Simulation summary

| compound | symmetry | case | functional | result |
|---|---|---|---|---|
| W₃MoS₈ | P-6m2, no. 187 | substitutional Cl on the S site (site 2 of 4), 1 in every 24 substituted | rVV10 | substitution energy E_sub 1.43 eV |
| fcc Co | - | (001) surface, film 12.1 angstroms in thickness | revPBE | net spin moment 1.68 μB per atom |